{"formula": "ZnGeO3", "sg": "Pnma", "xc": "rigid-ion Morse (force field)", "bulk modulus [GPa]": 214}